Calculated properties

Cl atom at the [1-100]-axis symmetric tilt grain boundary on the (11-21) plane of hcp Ru, substitutional at a Ru site 1.9 Å from the GB plane, one solute per 0.84 nm²
functional: DFT-r2SCAN
remark: this method missed its lab check
solute binding energy relative to a substitutional site in bulk Ru, negative if bound: -0.67 eV